Crystal & Symmetry & Case & Functional & Remark & Formation energy [eV] \\
\hline
Ta-Ru-Cu compound Ta$_{3}$Ru$_{4}$Cu & Pmmm & neutral Cu-on-Ta antisite ($\mathrm{Cu_{Ta}}$) (8-fold site), 32-atom cell, μ$_{i}$ = μ$_{i}$(pure element) & PET-OMAD-S (machine-learned potential) & - & 0.77 \\
Sc$_{2}$GeO$_{5}$ & C2/c & neutral Sc vacancy ($\mathrm{V_{Sc}}$) (site 3 of 3), 48-atom cell, μ$_{i}$ = μ$_{i}$(pure element) & HSE06 & - & 15.72 \\
Ag2Te2Se & P-1 & neutral Te vacancy (3-fold site), 30-atom cell, from the pure elements & optB88-vdW & doubtful: it includes the strain energy of another functional's geometry & 0.44 \\
cesium palladium hydride Cs$_{2}$PdH$_{4}$ & P4$_{2}$/mnm & neutral interstitial H ($\mathrm{H_{i}}$), 28-atom cell, μ$_{i}$ = μ$_{i}$(pure element) & LAK & doubtful: it includes the strain energy of another functional's geometry & 0.86 \\
MgPb3S2Se2 & Pmm2 & neutral S vacancy (next to 6 Pb), 32-atom cell, from the pure elements & SevenNet-0 (machine-learned potential) & - & 1.31 \\
zinc vanadium oxide ZnV$_{2}$O$_{4}$ & R3m & neutral Zn vacancy ($\mathrm{Vac_{Zn}}$) (4-fold site), 28-atom cell, μ$_{i}$ = μ$_{i}$(pure element) & HSE06 & doubtful: it includes the strain energy of another functional's geometry & 2.54 \\
Pb$_{6}$SSe$_{3}$Te$_{2}$ & P4mm & neutral Se-on-Te antisite ($\mathrm{Se_{Te}}$) (site 1 of 2), 24-atom cell, μ$_{i}$ = μ$_{i}$(pure element) & rev-vdW-DF2 & doubtful: it includes the strain energy of another functional's geometry & -0.39 \\
Co-Pd-In compound CoPd$_{12}$In$_{3}$ & P4/mmm & neutral Pd vacancy ($\mathrm{V_{Pd}}$) (site 3 of 5), 32-atom cell, μ$_{i}$ = μ$_{i}$(pure element) & r2SCAN & doubtful: it includes the strain energy of another functional's geometry & 0.99 \\
La-Zr-Pd compound La$_{2}$ZrPd$_{9}$ & P4/mmm & neutral La vacancy ($\mathrm{V_{La}}$), 24-atom cell, μ$_{i}$ = μ$_{i}$(pure element) & vdW-DF-cx & doubtful: it includes the strain energy of another functional's geometry & 5.56 \\
TiCu2Al & P4mm & neutral Al vacancy (site 2 of 3), 48-atom cell, from the pure elements & SOGGA & doubtful: it includes the strain energy of another functional's geometry & 0.82 \\
strontium lanthanum iron oxide Sr$_{2}$LaFe$_{3}$O$_{9}$ & P$\bar{3}$m1 & neutral Fe vacancy ($\mathrm{V_{Fe}}$) (site 1 of 2), 45-atom cell, μ$_{i}$ = μ$_{i}$(pure element) & r2SCAN & - & 4.39 \\
Hf3Zr3TaN8 & R-3m & neutral Ta-on-Zr antisite, 30-atom cell, from the pure elements & PET-OMat-S (machine-learned potential) & - & 1.66 \\
Fe-Pd compound FePd$_{7}$ & Fm$\bar{3}$m & neutral Pd vacancy ($\mathrm{V_{Pd}}$) (next to 2 Fe and 10 Pd), 32-atom supercell, Fe-rich conditions & N12 & doubtful: it includes the strain energy of another functional's geometry & 1.72 \\
Sc$_{5}$AsSe$_{4}$ & Immm & neutral Se vacancy ($\mathrm{V_{Se}}$) (site 1 of 2), 30-atom cell, μ$_{i}$ = μ$_{i}$(pure element) & HSE06 & doubtful: it includes the strain energy of another functional's geometry & 3.93 \\
Y-Sc-Au-Ag compound YScAuAg & F$\bar{4}$3m & neutral O interstitial ($\mathrm{O_{i}}$), 32-atom cell, μ$_{i}$ = μ$_{i}$(pure element) & SevenNet-l3i5 (machine-learned potential) & doubtful: a label or description may not fit the structure that was computed & -3.48 \\
indium gallium aluminum nitride In$_{2}$Ga$_{2}$Al$_{3}$N$_{7}$ & Cm & neutral Al-on-In antisite ($\mathrm{Al_{In}}$) (site 1 of 2), 28-atom cell, μ$_{i}$ = μ$_{i}$(pure element) & r2SCAN & - & -3.16 \\
Hf-Mo-Ru compound Hf$_{2}$MoRu & P4/mmm & neutral B interstitial ($\mathrm{B_{i}}$), 32-atom cell, μ$_{i}$ = μ$_{i}$(pure element) & N12 & doubtful: it includes the strain energy of another functional's geometry & -0.56 \\
Ba-Sr-Ir compound Ba$_{8}$Sr$_{6}$Ir & R$\bar{3}$ & neutral C interstitial ($\mathrm{C_{i}}$), 30-atom cell, μ$_{i}$ = μ$_{i}$(pure element) & MACE-MPA-0 (machine-learned potential) & - & 1.10 \\
titanium phosphide Ti$_{4}$P$_{3}$ & I$\bar{4}$3d & neutral N interstitial ($\mathrm{N_{i}}$), 28-atom supercell, P-rich conditions & LDA & doubtful: it includes the strain energy of another functional's geometry & 0.19 \\
CrWNb$_{2}$C$_{2}$ & P4mm & neutral Nb antisite on the W site (Nb$_\text{W}$), 24-atom cell, chemical potentials of the pure elements & r2SCAN & - & -0.33 \\
magnesium cadmium zinc sulfide MgCdZn$_{6}$S$_{8}$ & P$\bar{4}$2m & neutral Zn vacancy ($\mathrm{V_{Zn}}$) (site 3 of 3), 32-atom cell, μ$_{i}$ = μ$_{i}$(pure element) & HSE06 & doubtful: it includes the strain energy of another functional's geometry & 5.34 \\
cadmium mercury telluride Cd$_{5}$Hg$_{3}$Te$_{8}$ & P$\bar{4}$ & neutral Cd vacancy ($\mathrm{V_{Cd}}$) (site 2 of 4), 32-atom cell, μ$_{i}$ = μ$_{i}$(pure element) & PET-MAD-S 1.6+D3(BJ) (machine-learned potential) & - & 2.31 \\
MnBiS$_{2}$Br & C2/m & neutral Bi-on-S antisite ($\mathrm{Bi_{S}}$) (3-fold site), 30-atom cell, μ$_{i}$ = μ$_{i}$(pure element) & HSE06 & not the ground state; doubtful: it includes the strain energy of another functional's geometry & 2.53 \\
Ti2Mo2C3 & R-3m & neutral Mo vacancy, 28-atom cell, from the pure elements & AM05 & doubtful: it includes the strain energy of another functional's geometry & 4.59 \\
Mg2La3Pt2AuIn & Amm2 & neutral Mg-on-In antisite, 36-atom cell, from the pure elements & r2SCAN & - & 0.42 \\
W-Ag-Cu-Al compound W$_{2}$AgCuAl$_{8}$ & P312 & neutral W vacancy ($\mathrm{V_{W}}$) (next to 3 Ag and 9 Al), 36-atom cell, μ$_{i}$ = μ$_{i}$(pure element) & HSE06 & doubtful: it includes the strain energy of another functional's geometry & -0.04 \\
VPd2Zn & P4/mmm & neutral V vacancy, 32-atom cell, from the pure elements & r2SCAN & - & 2.03 \\
Ga2Al4N3P3 & Cm & neutral P-on-Ga antisite (4-fold site), 24-atom cell, from the pure elements & r2SCAN+D3(BJ) & - & 2.36 \\
tin zirconium niobium sulfide SnZrNb$_{2}$S$_{8}$ & P2/m & neutral Sn-on-Nb antisite ($\mathrm{Sn_{Nb}}$) (site 2 of 2), 24-atom cell, μ$_{i}$ = μ$_{i}$(pure element) & optB88-vdW & doubtful: it includes the strain energy of another functional's geometry & 2.66 \\
niobium aluminum boride Nb$_{4}$AlB & P4/mcc & neutral N interstitial ($\mathrm{N_{i}}$), 24-atom cell, μ$_{i}$ = μ$_{i}$(pure element) & rSCAN & doubtful: it includes the strain energy of another functional's geometry & -1.10 \\
La2Au3AgAl4 & P-4m2 & neutral Au vacancy (5-fold site), 30-atom cell, from the pure elements & SevenNet-l3i5 (machine-learned potential) & - & 2.06 \\
lanthanum yttrium aluminum oxide LaYAl$_{2}$O$_{6}$ & Imm2 & neutral Y vacancy ($\mathrm{V_{Y}}$), 40-atom cell, μ$_{i}$ = μ$_{i}$(pure element) & vdW-DF-cx & doubtful: it includes the strain energy of another functional's geometry & 12.89 \\